Calculated properties

| compound | space group | functional | result |
|---|---|---|---|
| SnSi2GeO8 | P-1 | GW (G0W0@PBE) | calculated band-gap energy 4.82 eV |
| AlLa3Ge | Pm-3m | DFT (PBE) | incompressibility 39 GPa |